Calculated properties

| compound | space group | system | theory | result |
|---|---|---|---|---|
| Cd3Hg3Se2Te2S2 | Cm | - | r2SCAN meta-GGA | cell volume per atom 29.9 Å3/atom |
| Sc2Ga2AlN5 | R3m | - | r2SCAN meta-GGA | cell volume per atom 10.0 Å3/atom |
| ScInAlN3 | P3m1 | - | PET-OMat-S (machine-learned potential) | G_Hill 110.1 GPa; VRH Young's modulus 277.4 GPa; stiffness matrix element C11 360.1 GPa; stiffness matrix element C12 132.0 GPa; stiffness matrix element C13 84.74 GPa; stiffness matrix element C33 407.6 GPa |
| LaFeF6 | Fm-3m | -0.8% biaxial strain in the (110) plane | HSE06 hybrid DFT | cell volume per atom 19.3 Å3/atom |